Computed values

[r2SCAN+rVV10] NbIrSe4 (Cm): shear modulus = 21.4 GPa, Young's modulus = 55.5 GPa, Poisson ratio = 0.30, density = 7.60 g/cm³, hydrostatic bulk modulus = 33.1 GPa, universal anisotropy index = 14